Calculated properties

Calculations on a substitutional C impurity at the O site paired with a substitutional C impurity at the Si site in α-quartz SiO2 in P3221 (charge 0, atom: C with 1 C at 1.36 Å, 1 O at 1.40 Å and 1 Si at 1.88 Å, part of the defect) with r²SCAN ΔSCF (remark: such values missed their lab check) yield a C 1s core-level binding energy shift relative to substitutional C on the Si site in charge state 0 of -6.88 eV, an initial-state contribution to the C 1s core-level shift relative to substitutional C on the Si site in charge state 0 of -5.94 eV and a final-state component of the C 1s CLS (vs. C_Si with q = 0) of -0.94 eV.